First-principles data

r²SCAN+U predicts that MgTi₃V₉O₁₆ (R3̄m) has a calculated minimum direct band gap of 1.00 eV.